Simulation summary

formula	space group	functional	result
Hf1 Pt5 Zn4	P4/mmm	r2SCAN meta-GGA	electric field gradient V$_{zz}$ at Hf -6.09 ×10²¹ V/m²; magnitude of e²qQ/h at the Hf site 496 MHz; highest pure quadrupole resonance frequency of hafnium 106 MHz
Ag2 Br1 Hg1 I3	Cm	r²SCAN+rVV10	electric field gradient V$_{zz}$ at Hg 12.6 ×10²¹ V/m²; electric field gradient asymmetry η at the mercury nucleus 0.40; magnitude of e²qQ/h at the Hg site 118 MHz; highest pure quadrupole resonance frequency of mercury 60.7 MHz